DFT results

B4 N3 P1 in Cm, (010) face, 5.5 Å thin film
functional: HSE06@PBE
remark: doubtful: the cells may differ in a second way, such as a distortion that only some of them made, so their differences needn't come from the stated change
calculated bandgap energy: 3.9 eV

C1 N1 Ta1 W1 in Cm
functional: DFT (PBEsol)
density: 15.42 g/cc
average nearest-neighbour interatomic distance: 2.185 Å
a-axis lattice constant: 5.843 Å
lattice parameter b: 5.694 Å
cell parameter along the c axis: 5.839 Å
conventional-cell β: 119.9 deg

Al2 Ga1 In1 Se4, two-dimensional crystal
functional: AM05
calculated bandgap energy: 2.0 eV

Cu1 Ga1 S1 Se1 in Cc, (010) face, 3.8 Å thin film
functional: DFT-LDA
ionisation energy: 5.8 eV

dolomite-type BaB2TiO6, neutral Va_B, supercell size: 30 atoms
functional: DFT (PBEsol)
remark: doubtful: the moment doesn't fit the electron count, so bands are partly filled on this k-mesh
total spin moment ms of the cell: 2.873 μ_B
maximum spin magnetic moment on a single atom: 0.553 μ_B

C4 Ge1 Si4 Sn1 in P3m1, neutral Va_Si (site 1 of 4), supercell size: 30 atoms
functional: DFT (PBE)
density of states within about 0.4 eV of the Fermi energy: 0.088 states/eV per atom

In1 N2 Y1 in P-3m1
functional: DFT (PBE)
calculated largest energy gap near the Fermi level: 0.772 eV
calculated energy separation between the highest filled and lowest empty states: 0.772 eV

Hf2InC MAX phase in P63/mmc, P substituting for C, 1 in 8
functional: SevenNet-l3i5 (machine-learned potential)
substitution energy: -0.1 eV